compound  symmetry  theory  remark  formation energy [eV/atom]
Ni9Nb4Ti2  C2/m, no. 12  r²SCAN+rVV10  doubtful: it includes the strain energy of another functional's geometry  -0.2
AuNa5Cl4  C2/m, no. 12  HSE  -  -1.5